DFT results

o-HfO$_{2}$ (Pca2$_{1}$), $\mathrm{B_{O}}$ defect, on the 4a site with 3 Hf + 1 O neighbours at a mean 2.21 Å, in the growth that favours it most, with chemical potentials relative to the elements of -1.57 eV for B and -5.64 eV for O
functional: r²SCAN with HSE06 band edges
remark: an unsure finite-size correction; not checked against measurements
formation energy with Fermi level at valence band top (charge +5): -12.87 eV
formation energy with Fermi level in mid gap: 2.34 eV

GeSi3 (P-4m2), Pt on Ge's site, an ordered alloy, in the growth that favours it most, with chemical potentials relative to the elements of -1.38 eV for Pt and 0 eV for Ge
functional: r²SCAN with HSE06 band edges
remark: not checked against measurements
formation energy with Fermi level at valence band top (charge +2): 1.33 eV
formation energy with Fermi level at valence band top (charge +1): 1.30 eV
formation energy with Fermi level at valence band top (charge 0): 1.55 eV
formation energy with Fermi level at valence band top (charge -1): 2.43 eV
formation energy with Fermi level in mid gap: 1.55 eV